DFT results

α-GeTe [#160], Ga substitutional on Ge by DD-RSH-CAM + a hydrogenic model with r2SCAN's band mass (remark: spin-orbit coupling matters here, and is left out; this method missed its lab check) → transition level above valence band (0/-1) 0.00 eV, transition level below conduction band (0/-1) 0.55 eV
CH₂CHCH₂ adlayer on the Ni/Si-terminated NiSi(111) surface, 1.16 nm² cell by r2SCAN+rVV10//rev-vdW-DF2 (remark: not checked against measurements; the surface itself rearranges; lies above a mixture of thinner and denser layers in rev-vdW-DF2) → mean formation energy per adsorbate (4.3 per nm², against CH4(g) and H2(g)) 2.38 eV